Task: estimate the transition-state theory on RPBE//r2SCAN+rVV10 result for the reaction I* + H* → HI(g) (recombinative desorption) at the two atoms of one dimer (Ge-I and Ge-H) on otherwise H-covered Si(001)-2×1 (2.36 nm² cell) (remark: r2SCAN+rVV10 missed its lab check on barriers; a lower path may exist; a spin crossing wasn't calculated).
Answer: log10 of the rate constant of crossing the barrier in s⁻¹ (400 °C) -1.6, log10 of the rate constant of crossing the barrier in s⁻¹ (600 °C) 2.0, log10 of the rate constant of crossing the barrier in s⁻¹ (800 °C) 4.3 and log10 of the rate constant of crossing the barrier in s⁻¹ (1000 °C) 5.9

Task: estimate the r²SCAN result for a P dopant on a Se site complexed with an O dopant on a Se site in 2H-WSe2 (2H polytype, at the measured lattice, charge -1).
Answer: Bader charge of W (mean over 3 atoms 1.8 Å from the defect's centre) 1.24 e, Bader charge of Se (mean over 6 atoms 3.5 Å from the defect's centre) -0.56 e and Bader charge of Se (mean over 6 atoms 3.8 Å from the defect's centre) -0.57 e

Q: What does r2SCAN+rVV10 give for a lone N ad-atom on Co(0001) (remark: this method missed its lab check on barriers)?
A: The hopping diffusion barrier in the easiest direction is 0.265 eV.

Task: estimate the ωB97X-D3(BJ) result for gaseous TaOCl3⁺ (doublet, cation of: trichlorooxotantalum).
Answer: zero-point energy 0.171 eV, lowest harmonic wavenumber 60 cm-1 and highest harmonic wavenumber 727 cm-1